Simulation summary

* amorphous In-Ga-Zn-O (In:Ga:Zn = 3:1:1), O atom (bonded to 3 In and 1 Zn; 2.79 Å from the defect) at an O vacancy (charge 0; the missing O was bonded to 3 In and 1 Ga; nearest metals Ga at 1.6 Å, In at 1.8 Å, In at 2.4 Å, In at 2.7 Å and In at 3.4 Å): r2SCAN meta-GGA (remark: not checked against measurements; a learned potential made the glass; with the core hole its sign may differ) initial-state O 1s binding-energy shift (relative to its element's mean in the defect-free film) 0.18 eV, initial-state O 1s binding-energy shift (relative to the same atom without the defect) -0.02 eV
* amorphous In-Ga-Zn-O (In:Ga:Zn = 2:1:1), O atom (bonded to 2 In and 2 Zn; 2.94 Å from the defect) at an O vacancy (charge 0; the missing O was bonded to 4 In; nearest metals In at 1.9 Å, In at 2.2 Å, In at 2.6 Å, In at 2.7 Å and Zn at 3.2 Å): r2SCAN meta-GGA (remark: not checked against measurements; a learned potential made the glass; with the core hole its sign may differ) initial-state O 1s binding-energy shift (relative to its element's mean in the defect-free film) -0.03 eV, initial-state O 1s binding-energy shift (relative to the same atom without the defect) 0.19 eV
* non-crystalline InGaZnO4 formed by cooling at 3 kelvin per picosecond, O atom (bonded to 2 In and 2 Ga; 2.98 Å from the defect) at an O vacancy (charge 0; the missing O was bonded to 1 In, 1 Ga and 2 Zn; nearest metals Zn at 1.4 Å, Zn at 1.7 Å, In at 2.3 Å, Ga at 2.7 Å and Ga at 3.1 Å): r2SCAN meta-GGA (remark: not checked against measurements; a learned potential made the glass; includes a lasting rearrangement of the glass; with the core hole its sign may differ) initial-state O 1s binding-energy shift (relative to its element's mean in the defect-free film) 0.56 eV, initial-state O 1s binding-energy shift (relative to the same atom without the defect) 0.25 eV
* amorphous In-Ga-Zn oxide (In:Ga:Zn = 1:3:6), O atom (bonded to 1 In, 1 Ga and 2 Zn; 3.17 Å from the defect) at an O vacancy holding two H (charge 0; as two H on metals; the missing O was bonded to 1 Ga and 3 Zn; nearest metals Zn at 2.0 Å, Zn at 2.1 Å, Ga at 2.6 Å, Zn at 2.8 Å and Zn at 3.3 Å): r2SCAN meta-GGA (remark: not checked against measurements; a learned potential made the glass; with the core hole its sign may differ) initial-state O 1s binding-energy shift (relative to its element's mean in the defect-free film) 0.14 eV, initial-state O 1s binding-energy shift (relative to the same atom without the defect) 0.19 eV
* amorphous Ga-Zn oxide (Ga:Zn = 1:1), O atom (bonded to 2 Ga and 2 Zn; to 2 Ga and 1 Zn without the defect; 2.44 Å from the defect) at an O vacancy holding two H (charge 0; as two H on metals; the missing O was bonded to 2 Ga and 1 Zn; nearest metals Ga at 1.8 Å, Zn at 1.9 Å, Ga at 2.2 Å, Zn at 3.2 Å and Ga at 3.2 Å): r2SCAN meta-GGA (remark: not checked against measurements; a learned potential made the glass; with the core hole its sign may differ) initial-state O 1s binding-energy shift (relative to its element's mean in the defect-free film) 0.12 eV, initial-state O 1s binding-energy shift (relative to the same atom without the defect) -0.43 eV
* amorphous In-Ga-Zn oxide (In:Ga:Zn = 4:1:1), O atom (neighbours In at 2.10 Å (which has 5 O), In at 2.19 Å (6 O), In at 2.27 Å (6 O), In at 2.33 Å (6 O)), defect-free, quenched sample 2: r2SCAN meta-GGA (remark: not checked against measurements; a learned potential made the glass) initial-state O 1s binding-energy shift (relative to its element's mean in the defect-free film) 0.18 eV
* a-InGaO (In:Ga = 3:1), O atom (bonded to 3 In; 2.66 Å from the defect) at an O vacancy (charge 0; the missing O was bonded to 2 In and 1 Ga; nearest metals Ga at 1.6 Å, In at 2.0 Å, In at 2.6 Å, In at 2.9 Å and In at 3.7 Å): r2SCAN meta-GGA (remark: not checked against measurements; a learned potential made the glass; with the core hole its sign may differ) initial-state O 1s binding-energy shift (relative to its element's mean in the defect-free film) 0.10 eV, initial-state O 1s binding-energy shift (relative to the same atom without the defect) 0.12 eV
* a-InGaO (In:Ga = 1:1), O atom (bonded to 1 In and 2 Ga; 2.47 Å from the defect) at an O vacancy (charge +2; the missing O was bonded to 1 In and 2 Ga; nearest metals Ga at 1.7 Å, Ga at 1.8 Å, In at 2.1 Å, Ga at 3.0 Å and Ga at 3.2 Å): r2SCAN meta-GGA (remark: not checked against measurements; a learned potential made the glass; without the cell's charged background, about 0.2 eV higher per unit of positive charge; with the core hole its sign may differ) initial-state O 1s binding-energy shift (relative to its element's mean in the defect-free film) -0.35 eV, initial-state O 1s binding-energy shift (relative to the same atom without the defect) 0.00 eV
* amorphous Ga2O3, O atom (neighbours Ga at 1.84 Å (which has 4 O), Ga at 1.87 Å (4 O), Ga at 2.01 Å (5 O)), defect-free, quenched sample 4: r2SCAN meta-GGA (remark: not checked against measurements; a learned potential made the glass) initial-state O 1s binding-energy shift (relative to its element's mean in the defect-free film) 0.14 eV
* amorphous In-Zn oxide (In:Zn = 1:3), O atom (neighbours Zn at 1.85 Å (which has 4 O), Zn at 1.86 Å (4 O), In at 2.02 Å (6 O); 3.45 Å from the defect) at an O vacancy (charge +2; the missing O was bonded to 4 Zn; nearest metals Zn at 2.4 Å, Zn at 2.5 Å, Zn at 2.6 Å, Zn at 2.6 Å and Zn at 3.3 Å): r2SCAN meta-GGA (remark: not checked against measurements; a learned potential made the glass; includes a lasting rearrangement of the glass; without the cell's charged background, about 0.2 eV higher per unit of positive charge; with the core hole its sign may differ) initial-state O 1s binding-energy shift (relative to its element's mean in the defect-free film) -0.73 eV, initial-state O 1s binding-energy shift (relative to the same atom without the defect) -0.99 eV
* amorphous In-Ga-Zn-O (In:Ga:Zn = 1:1:2), O atom (bonded to 1 In, 1 Ga and 2 Zn; 3.03 Å from the defect) at an O vacancy holding two H (charge 0; as two H on metals; the missing O was bonded to 3 In and 1 Zn; nearest metals In at 2.1 Å, Zn at 2.3 Å, In at 2.5 Å, In at 2.6 Å and Zn at 3.4 Å): r2SCAN meta-GGA (remark: not checked against measurements; a learned potential made the glass; includes a lasting rearrangement of the glass; with the core hole its sign may differ) initial-state O 1s binding-energy shift (relative to its element's mean in the defect-free film) 0.21 eV, initial-state O 1s binding-energy shift (relative to the same atom without the defect) -0.05 eV
* a-InZnO (In:Zn = 1:1), O atom (bonded to 2 In and 2 Zn; 3.11 Å from the defect) at an O vacancy holding one H (charge +1; as H on metal; the missing O was bonded to 3 In and 1 Zn; nearest metals Zn at 1.9 Å, In at 2.2 Å, In at 2.6 Å, In at 2.7 Å and Zn at 2.7 Å): r2SCAN meta-GGA (remark: not checked against measurements; a learned potential made the glass; without the cell's charged background, about 0.2 eV higher per unit of positive charge; with the core hole its sign may differ) initial-state O 1s binding-energy shift (relative to its element's mean in the defect-free film) 0.18 eV, initial-state O 1s binding-energy shift (relative to the same atom without the defect) 0.22 eV
* amorphous-phase In2O3, O atom (bonded to 3 In; 3.95 Å from the defect) (the lower in shift of 2 such) at interstitial H (charge +1; as a hydroxyl; nearest metals In at 2.6 Å, In at 2.6 Å, In at 2.7 Å, In at 3.1 Å and In at 3.3 Å): r2SCAN meta-GGA (remark: not checked against measurements; a learned potential made the glass; without the cell's charged background, about 0.2 eV higher per unit of positive charge; with the core hole its sign may differ) initial-state O 1s binding-energy shift (relative to its element's mean in the defect-free film) -0.29 eV, initial-state O 1s binding-energy shift (relative to the same atom without the defect) 0.15 eV
* a-GaZnO (Ga:Zn = 1:5), O atom (bonded to 4 Zn; 2.80 Å from the defect) at interstitial H (charge -1; as H on metal; nearest metals Zn at 1.6 Å, Zn at 1.8 Å, Zn at 1.9 Å, Zn at 3.3 Å and Zn at 3.4 Å): r2SCAN meta-GGA (remark: not checked against measurements; a learned potential made the glass; usually not the lowest form at this charge; without the cell's charged background, about 0.2 eV higher per unit of positive charge; with the core hole its sign may differ) initial-state O 1s binding-energy shift (relative to its element's mean in the defect-free film) -0.02 eV, initial-state O 1s binding-energy shift (relative to the same atom without the defect) -0.30 eV
* amorphous In-Ga-Zn oxide (In:Ga:Zn = 5:1:3), O atom (bonded to 2 In and 2 Zn; 2.44 Å from the defect) at interstitial H (charge -1; as H on metal; nearest metals Zn at 1.7 Å, In at 1.7 Å, Zn at 2.5 Å, In at 3.1 Å and In at 3.3 Å): r2SCAN meta-GGA (remark: not checked against measurements; a learned potential made the glass; usually not the lowest form at this charge; without the cell's charged background, about 0.2 eV higher per unit of positive charge; with the core hole its sign may differ) initial-state O 1s binding-energy shift (relative to its element's mean in the defect-free film) 0.00 eV, initial-state O 1s binding-energy shift (relative to the same atom without the defect) -0.18 eV
* amorphous In-Ga-Zn oxide (In:Ga:Zn = 5:1:6), O atom (of a hydroxyl; neighbours Zn at 1.98 Å (which has 3 O), In at 2.21 Å (6 O), In at 2.23 Å (6 O); H at 1.015 Å; 1.01 Å from the defect) at an O vacancy holding two H (charge +2; as one H on metal and a hydroxyl; the missing O was bonded to 1 In, 1 Ga and 1 Zn; nearest metals Zn at 1.7 Å, Ga at 2.0 Å, In at 2.8 Å, Zn at 3.3 Å and Zn at 3.3 Å): r2SCAN meta-GGA (remark: not checked against measurements; a learned potential made the glass; without the cell's charged background, about 0.2 eV higher per unit of positive charge; with the core hole its sign may differ) initial-state O 1s binding-energy shift (relative to its element's mean in the defect-free film) 0.84 eV, initial-state O 1s binding-energy shift (relative to the same atom without the defect) 1.32 eV
* amorphous In-Ga-Zn-O (In:Ga:Zn = 3:1:2), O atom (bonded to 1 In and 2 Zn; 2.60 Å from the defect) at an O vacancy (charge +2; the missing O was bonded to 2 In and 2 Zn; nearest metals Zn at 1.9 Å, In at 2.2 Å, In at 2.3 Å, Zn at 2.5 Å and In at 3.6 Å): r2SCAN meta-GGA (remark: not checked against measurements; a learned potential made the glass; without the cell's charged background, about 0.2 eV higher per unit of positive charge; with the core hole its sign may differ) initial-state O 1s binding-energy shift (relative to its element's mean in the defect-free film) -0.22 eV, initial-state O 1s binding-energy shift (relative to the same atom without the defect) 0.42 eV
* amorphous In-Ga-Zn-O (In:Ga:Zn = 10:1:1), O atom (bonded to 4 In; 2.65 Å from the defect) at interstitial H (charge -1; as H on metal; nearest metals In at 1.8 Å, In at 2.0 Å, Ga at 3.2 Å, In at 3.3 Å and Zn at 3.5 Å): r2SCAN meta-GGA (remark: not checked against measurements; a learned potential made the glass; usually not the lowest form at this charge; without the cell's charged background, about 0.2 eV higher per unit of positive charge; with the core hole its sign may differ) initial-state O 1s binding-energy shift (relative to its element's mean in the defect-free film) 0.07 eV, initial-state O 1s binding-energy shift (relative to the same atom without the defect) -0.11 eV
* amorphous In-Ga-Zn-O (In:Ga:Zn = 1:2:1), O atom (bonded to 1 In and 2 Ga; 3.65 Å from the defect) at an O vacancy holding one H (charge -1; as H on metal; the missing O was bonded to 1 In and 2 Ga; nearest metals Ga at 1.9 Å, In at 2.5 Å, Ga at 2.7 Å, In at 3.0 Å and In at 3.6 Å): r2SCAN meta-GGA (remark: not checked against measurements; a learned potential made the glass; metals trap two of the electrons, and in HSE06 such forms are almost never as stable as charge +1; includes a lasting rearrangement of the glass; without the cell's charged background, about 0.2 eV higher per unit of positive charge; with the core hole its sign may differ) initial-state O 1s binding-energy shift (relative to its element's mean in the defect-free film) 0.27 eV, initial-state O 1s binding-energy shift (relative to the same atom without the defect) -0.29 eV
* amorphous In-Ga-Zn oxide (In:Ga:Zn = 2:2:1), O atom (bonded to 1 In, 1 Ga and 1 Zn; 3.97 Å from the defect) at interstitial H (charge +1; as a hydroxyl; nearest metals Ga at 2.3 Å, Ga at 2.5 Å, Ga at 2.6 Å, In at 2.7 Å and In at 3.5 Å): r2SCAN meta-GGA (remark: not checked against measurements; a learned potential made the glass; includes a lasting rearrangement of the glass; without the cell's charged background, about 0.2 eV higher per unit of positive charge; with the core hole its sign may differ) initial-state O 1s binding-energy shift (relative to its element's mean in the defect-free film) 0.26 eV, initial-state O 1s binding-energy shift (relative to the same atom without the defect) 0.01 eV
* a-InGaO (In:Ga = 1:5), O atom (bonded to 3 Ga; 2.98 Å from the defect) at an O vacancy (charge +2; the missing O was bonded to 3 Ga; nearest metals Ga at 1.7 Å, Ga at 2.1 Å, Ga at 2.2 Å, Ga at 2.4 Å and Ga at 3.2 Å): r2SCAN meta-GGA (remark: not checked against measurements; a learned potential made the glass; without the cell's charged background, about 0.2 eV higher per unit of positive charge; with the core hole its sign may differ) initial-state O 1s binding-energy shift (relative to its element's mean in the defect-free film) 0.70 eV, initial-state O 1s binding-energy shift (relative to the same atom without the defect) 0.51 eV
* amorphous Ga-Zn oxide (Ga:Zn = 2:1), O atom (bonded to 1 Ga and 2 Zn; 3.32 Å from the defect) at an O vacancy (charge 0; the missing O was bonded to 3 Ga; nearest metals Ga at 1.4 Å, Ga at 1.6 Å, Ga at 2.3 Å, Ga at 3.4 Å and Zn at 3.4 Å): r2SCAN meta-GGA (remark: not checked against measurements; a learned potential made the glass; with the core hole its sign may differ) initial-state O 1s binding-energy shift (relative to its element's mean in the defect-free film) -0.62 eV, initial-state O 1s binding-energy shift (relative to the same atom without the defect) -0.01 eV
* amorphous In-Ga-Zn-O (In:Ga:Zn = 3:2:1), O atom (bonded to 2 In, 1 Ga and 1 Zn; 3.86 Å from the defect) at interstitial H (charge -1; as H on metal; nearest metals In at 1.7 Å, In at 2.0 Å, Ga at 2.6 Å, Ga at 2.7 Å and Ga at 3.5 Å): r2SCAN meta-GGA (remark: not checked against measurements; a learned potential made the glass; usually not the lowest form at this charge; without the cell's charged background, about 0.2 eV higher per unit of positive charge; with the core hole its sign may differ) initial-state O 1s binding-energy shift (relative to its element's mean in the defect-free film) 0.20 eV, initial-state O 1s binding-energy shift (relative to the same atom without the defect) -0.09 eV
* amorphous In-Ga-Zn-O (In:Ga:Zn = 1:3:2), O atom (bonded to 3 Ga; 3.12 Å from the defect) at an O vacancy holding one H (charge -1; as H on metal; the missing O was bonded to 2 Ga and 1 Zn; nearest metals Zn at 1.9 Å, Ga at 2.0 Å, Ga at 2.7 Å, Ga at 3.2 Å and In at 3.4 Å): r2SCAN meta-GGA (remark: not checked against measurements; a learned potential made the glass; metals trap two of the electrons, and in HSE06 such forms are almost never as stable as charge +1; without the cell's charged background, about 0.2 eV higher per unit of positive charge; with the core hole its sign may differ) initial-state O 1s binding-energy shift (relative to its element's mean in the defect-free film) 0.16 eV, initial-state O 1s binding-energy shift (relative to the same atom without the defect) -0.20 eV